- Au/1H-WSe2 free-standing monolayer with two adjacent top-face Se monovacancies (one Au atom), transition-state structure for through-plane migration across the sheet: r²SCAN+rVV10 deformation energy of the sheet 4.76 eV
- Re on free-standing 1L h-BN with a V_B whose 3 under-coordinated rim atoms are replaced by O, transition-state structure for through-plane migration across the sheet: r²SCAN+rVV10 (remark: the top is a crossing of two electronic states) deformation energy of the sheet 5.77 eV
- Ca/1H-MoS2 free-standing monolayer with two adjacent top-face S monovacancies (one Ca atom), transition-state structure for through-plane migration across the sheet: r²SCAN+rVV10 deformation energy of the sheet 5.95 eV
- single Al atom on S-deficient freestanding monolayer 1H-MoS2, one S atom removed from the top surface, transition-state structure for through-plane migration across the sheet: r²SCAN+rVV10 deformation energy of the sheet 6.83 eV